Simulation summary

Within r2SCAN molecular dynamics, one impact of a neutral 50 eV Ar atom on α-cristobalite SiO2(101) bearing 4.9 single silanols per nm² plus 2.5 added HF per nm² (perpendicular impact on a slab at 0 K, lateral offsets of 1.30 Å from O lying 1.1 Å below the uppermost host atom and 0.26 Å from Si lying 2.1 Å below it, depth negative above that atom) (remark: one trajectory, not a mean) is found to have an E_kin of the slab at 26.2 fs of 2.79 eV, an E_kin of the slab at 32.1 fs of 13.86 eV, an E_kin of the slab at 50.3 fs of 22.36 eV, an E_kin of the slab at 128.3 fs of 10.05 eV, an E_kin of the slab at 208.8 fs of 10.92 eV and an E_kin of the slab at 262.2 fs of 9.03 eV.

Within r²SCAN, cleavage through a sheet of As on Mo sites in the (100) plane of Mo [Im-3m] (2.52 As per nm² or 1 per 4 primitive cells of the plane, neutral cell, cut between atomic planes 1.58 Å apart) (remark: r2SCAN probably overstates the clean faces' magnetism) is found to have a max. atomic magnetic moment (rigid opening displacement δ = 2.2 Å) of 0.64 μ_B and a maximum atomic moment m_max in the large-separation limit of rigid cleavage of 0.68 μ_B.

a 2-atom Mg cluster on bare GaN(10-10) (lowest form found, unreacted with the surface) was studied in HSE06+D3(BJ)//r2SCAN+rVV10 (remark: the same calculation in r2SCAN+rVV10 missed its lab check; the intact adatom is only metastable), where its Eb/n relative to isolated adatoms (positive = attractive) equals -0.04 eV and its detachment energy of one atom to an isolated adatom equals -0.08 eV.

Within RPBE on r2SCAN geometries, interstitial Na in amorphous WSi2 (relaxed from the largest voids, site-averaged) (remark: not checked against measurements; a learned potential made the glass) is found to have a formation energy in the Na-rich limit (bulk Na reference) of 1.01 eV.

The Fe solute atom at the (111) surface of Pt [Fm-3m] (vicinal (332) face without reconstruction, 12.8 Å terraces separated by close-packed B ledges (triangular microfacets), one ledge-attached Fe adatom per 8.3 Å of ledge) was studied in PBEsol, where its Fe site moment, m(Fe) equals 3.3 μ_B.

The etch step F2(g) → F (on the site's own Si and its neighbour Si) + F (on the site's own Si), with the surface's Si-Si parted (the first reaction of F2 near the Si-Si back bond of (*Si)(*SiF)SiF2; once the site has reacted with 1 F2) on Si(110):F (1 F per top Si) (simulation box with 1.25 nm² in-plane area) was studied in rev-vdW-DF2//r2SCAN+rVV10 (remark: not checked against measurements), where its adsorption energy ΔE_ads of the unreacted species (more negative = more strongly bound) equals -0.12 eV and its E_rxn (product minus isolated reactants) equals -6.69 eV.

A chlorine interstitial (Cl_i) in Au [Fm-3m] (P_HCl = P_H2 = 1 bar, solid solution only, compounds not considered) was studied in r²SCAN (remark: not checked against measurements; the small cell strains the interstitial, raising its energy), where its common logarithm of the equilibrium Cl-to-host atom ratio in solid solution at 100 °C equals -58.3, its common logarithm of the equilibrium Cl-to-host atom ratio in solid solution at 400 °C equals -34.4 and its common logarithm of the equilibrium Cl-to-host atom ratio in solid solution at 800 °C equals -23.2.

the first intermediate in the dissolution of SiGe in water, hydrolysing the Si-Ge bond of the cluster model Si(GeH3)(OH)2-GeH3 (3 further explicit waters, in pure water, associative path; at this point: adduct) was studied in ωB97M-V/SMD//B3LYP-D4, where its Wiberg bond order between the central Si and the leaving Ge equals 0.88 and its IAO-derived partial atomic charge on the Ge being displaced equals 0.14 e.